First-principles data

Compound  Symmetry  Case  Functional  Remark  Result
Al1 B3 N6 Sc2  P31m, #157  -  GW (G₀W₀@PBEsol)  -  calculated energy band gap 3.5 eV
Pb1 S1 Se1 Sn1  R-3m, #166  (10-10) surface plane, 6.0 Å thick film  PBEsol  -  ionization potential (IP) 4.7 eV
C1 Y3  R-3m, #166  (11-20) surface plane, 5.3 Å thick film  r2SCAN  -  WF 3.0 eV
Au1 P8 Pd3  R-3, #148  neutral vacant P site (next to 1 Au, 1 P and 2 Pd), 24-site supercell, all Δμ = 0 relative to the elemental phases  HSE06  doubtful: it includes the strain energy of another functional's geometry  energy of formation 1.5 eV
Al4 Ga2 P3 Sb3  P-4m2, #115  neutral vacant Al site (site 1 of 2), 24-site supercell, all Δμ = 0 relative to the elemental phases  PBEsol  -  energy of formation 2.7 eV
In1 Sb2 Te4  R-3m, #166  2D sheet, 2L  HSE03  -  calculated energy band gap 0.0 eV
4H-AgI  -  2D sheet, number of layers: 1  r²SCAN+D3(BJ)  -  ionization potential (IP) 6.0 eV
S1 Te1 W1  -  neutral vacant S site in a sheet, 36-site supercell, all Δμ = 0 relative to the elemental phases  HSE06  -  energy of formation 3.2 eV
beta-TeI  C2/m  sheet, 2 layers  LDA  -  EA 5.0 eV
double perovskite La2CoMnO6  P21/c, #14  (010) surface plane, 5.4 Å thick film  PBEsol  -  net magnetization 0.6 Bohr magnetons per atom
Co1 O2 Rb5 Te1  P4/mmm, #123  Ca-on-Rb substitution (10-fold site), 1-in-20 replacement  PBEsol  doubtful: the moment doesn't fit the electron count, so bands are partly filled on this k-mesh  M_tot per cell 8.238 μ_B; largest atomic spin magnetic moment 1.638 μ_B
C5 Hf1 Nb3 W1  R3m, #160  Zr-on-W substitution, 1-in-4 replacement  r²SCAN+SOC  -  electronic density of states near the Fermi level (within about 0.4 eV) 0.285 states/eV per atom
O4 W1 Y1  C2/c, #15  (010) surface plane, 5.5 Å thick film  SevenNet-0 (machine-learned potential)  -  specific surface energy 0.5 J m-2
Al1 Sb1  -  vanadium-on-Al substitution, 1-in-16 replacement  LDA  -  M_tot per cell 2 μ_B; largest atomic spin magnetic moment 1.906 μ_B
Ir1 Nb1  -  slab cut parallel to the (101) plane, ~9 Å thick, outermost Nb replaced by Ta  PBEsol+DMFT  -  largest local d moment surviving at long times in the paramagnet 0.080 μ_B; maximum equal-time d-shell moment 1.708 μ_B; quasiparticle mass enhancement factor m*/mb 1.029
Bi2 Fe1 In1 O6  R3, #146  neutral vacant Bi site (site 1 of 2), supercell of 30 atoms  PBEsol+DMFT  -  largest local d moment surviving at long times in the paramagnet 4.677 μ_B; maximum equal-time d-shell moment 4.707 μ_B
Sr2SnO4  P42/ncm  Ir substituting for Sr, 1 in 8  PBEsol  -  M_tot per cell 1 μ_B; largest atomic spin magnetic moment 0.417 μ_B
Ir1 Mg2 Si2  P4/mbm, #127  neutral vacant Si site, 40-site supercell, all Δμ = 0 relative to the elemental phases  PBEsol  -  energy of formation 2.7 eV
Ca1 Cu1 O2  Cmcm, #63  (001) surface plane, 5.7 Å thick film  r²SCAN+D3(BJ)-ATM  doubtful: it includes the strain energy of another functional's geometry  specific surface energy 1.4 J m-2
As1 Eu1 Rb1 S3  P21/c, #14  Sr-on-Rb substitution, 1-in-4 replacement  PBEsol  -  lattice parameter a 8.791 Å; unit-cell parameter b 8.209 Å; c-axis lattice parameter 8.562 Å; avg. dopant–NN distance (12 neighbors) 3.402 Å; relative change in volume per atom -2.412 %
Sr3GeO  Pnma  (100) surface, 14.2 Å film  HSE06  -  specific surface energy 0.6 J m-2
Al5 Mg1 Sc4  P4/mmm, #123  (110) surface plane, 6.7 Å thick film  HSE06  -  electronic density of states near the Fermi level (within about 0.2 eV) 0.522 states/eV per atom
LuIrSn  P-62m  -  PET-OMAD-S (machine-learned potential)  -  enthalpy of formation -0.9 eV atom⁻¹
Bi1 Ca2 Cd1 Sb1  Cmc21, #36  (100) surface plane, 9.3 Å thick film  PET-OMat-S (machine-learned potential)  -  specific surface energy 0.6 J m-2